## Ga(NMe2)3 adsorbed on fluorinated bixbyite In2O3(111), with 10.1 F per nm², adsorbed without dissociation, 0.56/nm²
r2SCAN+rVV10 results
remark: the gap nearly closes, so it's sensitive to the cell and method; one of several forms of this termination; a bond of the surface opens
shortest bond from adsorbate N to surface In: 2.24 Å
shortest bond from adsorbate Ga to surface F: 1.88 Å
largest change in Ga-N bond length on adsorption: 0.136 Å
largest change in C-N bond length on adsorption: 0.049 Å
largest change in C-H bond length on adsorption: -0.014 Å